DFT results

Within r²SCAN, Hf₄SnC₂S (space group P6̄m2) is found to have a density of states at the Fermi energy including spin-orbit interaction of 0.33 per eV per atom.
Ni₄PtGa₃ (space group Pmma) was studied in r²SCAN, where its density of states at the Fermi energy including spin-orbit interaction equals 0.56 per eV per atom.
Within r²SCAN, MgRhSb (space group F4̄3m) is found to have a density of states at the Fermi energy including spin-orbit interaction of 0.56 per eV per atom.
Within r²SCAN, Ti₃WMo₂B₄ (space group Amm2) is found to have a density of states at the Fermi energy including spin-orbit interaction of 0.34 per eV per atom.
SrGa4Sn2 (space group C2/c) was studied in r²SCAN, where its density of states at the Fermi energy including spin-orbit interaction equals 0.23 per eV per atom.
NbTe₂ (niobium ditelluride) (space group R3m) was studied in r²SCAN+rVV10, where its density of states at the Fermi energy including spin-orbit interaction equals 0.46 per eV per atom.
La₂GaSb₄ (space group P4̄m2) was studied in r²SCAN+rVV10, where its density of states at the Fermi energy including spin-orbit interaction equals 0.27 per eV per atom.
Within r²SCAN, LaCuSn (space group P6₃/mmc) is found to have a density of states at the Fermi energy including spin-orbit interaction of 0.17 per eV per atom.
Ti₃Sn (space group I4/mmm) was studied in r²SCAN, where its density of states at the Fermi energy including spin-orbit interaction equals 0.65 per eV per atom.
Ca₃Pt₂ (space group R3̄) was studied in r²SCAN, where its density of states at the Fermi energy including spin-orbit interaction equals 0.40 per eV per atom and its cohesive energy per atom with spin-orbit coupling (SOC) equals 4.17 eV atom⁻¹.
Hf₂CuZn₁₆ (space group R3m) was studied in r²SCAN, where its density of states at the Fermi energy including spin-orbit interaction equals 0.20 per eV per atom and its cohesive energy per atom with spin-orbit coupling (SOC) equals 2.21 eV atom⁻¹.
FePt₃Sb₈ (space group P2/m) was studied in r²SCAN, where its density of states at the Fermi energy including spin-orbit interaction equals 0.20 per eV per atom.
Sr₂AmVO₆ (space group Fm3̄m) was studied in r²SCAN, where its density of states at the Fermi energy including spin-orbit interaction equals 0.26 per eV per atom.
MgAg₂Au₆ (space group C2/m) was studied in r²SCAN, where its density of states at the Fermi energy including spin-orbit interaction equals 0.29 per eV per atom.
Within r²SCAN+U+rVV10, TlPbCo₂Br₈ (space group R3̄) is found to have a density of states at the Fermi energy including spin-orbit interaction of 0.67 per eV per atom.
UPu2S5 (space group Pnma) was studied in r²SCAN, where its density of states at the Fermi energy including spin-orbit interaction equals 0.50 per eV per atom.
CuAu₁₂Al₆ (space group R3̄) was studied in r²SCAN, where its density of states at the Fermi energy including spin-orbit interaction equals 0.35 per eV per atom.
NaReNiP2 (space group I-4m2) was studied in r²SCAN, where its density of states at the Fermi energy including spin-orbit interaction equals 0.28 per eV per atom.
Within r²SCAN+rVV10, YScSbTe (space group R3m) is found to have a density of states at the Fermi energy including spin-orbit interaction of 0.50 per eV per atom.
Within r²SCAN, SrNi4SbAs2 (space group P4/mmm) is found to have a density of states at the Fermi energy including spin-orbit interaction of 0.70 per eV per atom.
Sr₂CuAu₄Si₃ (space group P4̄m2) was studied in r²SCAN, where its density of states at the Fermi energy including spin-orbit interaction equals 0.33 per eV per atom.
Ca₅FePb₃ (space group P6₃/mcm) was studied in r²SCAN, where its density of states at the Fermi energy including spin-orbit interaction equals 0.55 per eV per atom.
Within r²SCAN+rVV10, Na₃Cr₂VTe₆ (space group C2/m) is found to have a density of states at the Fermi energy including spin-orbit interaction of 0.30 per eV per atom.
Within r²SCAN, Hf₂Ta₂Ru (space group I4/mmm) is found to have a density of states at the Fermi energy including spin-orbit interaction of 1.07 per eV per atom and a cohesive energy per atom with spin-orbit coupling (SOC) of 6.92 eV atom⁻¹.